Q: What does transition-state theory on r2SCAN+rVV10 give for tetrakis(dimethylamido)hafnium adsorbed on a full inhibitor layer of octylphosphonic acid (bound by OctPO3H2 → PC8H18O3* + ½ H2; 5.7 per nm²), less one molecule per cell, on clean Ru(0001) (supercell area 1.57 nm², p_gas = 10 Pa) (remark: not checked against measurements; the reference layer relaxed to a lower form; with estimated vibrations)?
A: The log10 of the equilibrium fractional coverage by the intact molecule, ignoring reactions (250 °C) is -9.0.

Task: estimate the r2SCAN+rVV10 result for the reaction SiH3(NSi2H6) → SiH2(NSi2H6)* + H* at a full inhibitor layer of butanethiol (bound by BuSH → C4H9S* + ½ H2; 6.1 per nm²), less one molecule per cell, on clean W(110) (surface cell area 1.48 nm²) (remark: other bonds change too; the reference layer relaxed to a lower form).
Answer: Bader charge of the reacting Si atom at the transition state 1.05 e and Bader charge of the reacting H atom at the transition state -0.45 e

Task: estimate the optB88-vdW//r2SCAN+rVV10 result for tricarbonyl(trimethylenemethane)ruthenium adsorbed on clean Cu(100) (surface cell area 1.01 nm²) (remark: not checked against measurements; the adsorbed molecule has a nearly broken bond).
Answer: molecular adsorption energy (negative if bound) -1.36 eV

Q: What does transition-state theory on optB88-vdW//r2SCAN+rVV10 give for (1,3-cyclohexadiene)(p-cymene)ruthenium adsorbed on a full inhibitor layer of acetic acid (bound by AcOH → C2H3O2* + ½ H2; 5.6 per nm²) on pristine (100) surface of TiN (surface cell area 1.78 nm²) (remark: not checked against measurements; with estimated vibrations)?
A: The log10 of the rate constant of molecular desorption in s⁻¹ (150 °C) is 10.4 and the log10 of the rate constant of molecular desorption in s⁻¹ (250 °C) is 12.0.

Q: What does transition-state theory on ωB97M-V//r2SCAN+rVV10 give for the reaction SiMe3(NMe2) → SiMe3* + NMe2* (opening one of the surface's Si-O bonds; SiMe3(NMe2) = (dimethylamino)trimethylsilane) on OCH3-functionalized α-cristobalite SiO2(101) (4.9 groups nm⁻²) (supercell area 1.63 nm², p_gas = 10 Pa) (remark: r2SCAN+rVV10 missed its lab check on sticking probabilities; a higher saddle may lie on the way; a lower, reacted state exists; an unconfirmed saddle; from a constrained structure, not a true saddle; with estimated vibrations)?
A: The log10 of the rate constant of the reaction from the adsorbed state in s⁻¹ (250 °C) is -19.4.

Q: What does optB88-vdW//r2SCAN+rVV10 give for the reaction CoCp2 → Co(C5H5)* + C5H5* (CoCp2 = bis(cyclopentadienyl)cobalt) on non-crystalline HfO2 with 6.7 surface OH groups per square nanometer (surface cell area 1.19 nm²) (remark: not checked against measurements; a structure isn't fully relaxed; its electronic state is in doubt; one patch of a glass that a learned potential made)?
A: The reaction energy (from the separated reactants to the adsorbed products) is 0.65 eV.

Task: estimate the transition-state theory on HSE06-D3(BJ)//r2SCAN+rVV10 result for the reaction O-H* + Ru(EtCp)2 → O-Ru(EtCp)* + EtCpH (Ru(EtCp)2 = bis(ethylcyclopentadienyl)ruthenium) at a full inhibitor layer of (dimethylamino)trimethylsilane (bound by SiMe3(NMe2) + H* → SiC3H9* + C2H7N; 2.8 per nm²) on native cobalt oxide, modelled as wurtzite CoO(0001) with 5.7 bridging OH/nm² (supercell area 1.40 nm², p_gas = 10 Pa) (remark: not checked against measurements; from a constrained structure, not a true saddle; the final products' energy is unknown; with estimated vibrations).
Answer: log10 of the net rate per site in s⁻¹, ignoring competing reactions (150 °C) -65.6, log10 of the net rate per site in s⁻¹, ignoring competing reactions (250 °C) -53.3 and log10 of the net rate per site in s⁻¹, ignoring competing reactions (350 °C) -44.9

Task: estimate the optB88-vdW//r2SCAN+rVV10 result for the reaction [C2H4S2]H* + Hf(NMe2)4 → [C2H4S2]Hf(NMe2)3* + HNMe2 (Hf(NMe2)4 = tetrakis(dimethylamido)hafnium) at a full inhibitor layer of 1,2-ethanedithiol (bound by ethanedithiol + NH2* → C2H5S2* + NH3; 3.4 per nm²) on amorphous Si3N4 surface with 4.3 NH2 nm⁻² and 4.3 NH nm⁻² (surface cell area 1.16 nm²) (remark: not checked against measurements; its edge-sharing tetrahedra may be unusually reactive; one patch of a glass that a learned potential made; the reference layer relaxed to a lower form; the slab has a lower form).
Answer: reaction energy (from the separated reactants to the adsorbed products) -2.04 eV and reaction energy (from the separated reactants to the separated products) -1.16 eV

Task: estimate the optB88-vdW//r2SCAN+rVV10 result for the reaction O-[C3H9Si]* + MoCl5 → O-MoCl4* + [C3H9Si]Cl at a full inhibitor layer of (dimethylamino)trimethylsilane (bound by SiMe3(NMe2) + H* → SiC3H9* + C2H7N; 3.4 per nm²) on OH- and H-passivated Si(100)-(2×1) with one of each on every dimer and the OH groups lined up on a single side of the row (surface cell area 1.18 nm²) (remark: not checked against measurements; an electron may have moved between the precursor and the surface; from a constrained structure, not a true saddle).
Answer: transition-state energy (relative to the separated reactants) 3.83 eV and activation barrier (from the adsorbed state) 4.64 eV